First-principles data

The (001) surface of SnGeO4 (P-421m) (6.1 Å film) was studied in PBE0@PBE, where its calculated energy band gap equals 3.8 eV.